Simulation summary

We ran r²SCAN on S on Si's site in 4H-SiC (space group P63mc) (4H polytype, charge -2, C1 symmetry) and found that its mean distance from S to 2 C neighbours (for the defect's S) is 1.860 Å and its net spin moment is 0 μB.